DFT results

The point defect Brᵢ in Al₃Ni₂ (P-3m1, trigonal) (ground-state site, Br source gas: Br₂) was studied in PBEsol on rescaled r2SCAN geometries (remark: not checked against measurements; the lowest interstitial has a host atom off its site, which may take a high barrier to reach), where its heat of solution without zero-point correction equals 2.85 eV and its solution energy including r2SCAN zero-point energy equals 2.87 eV.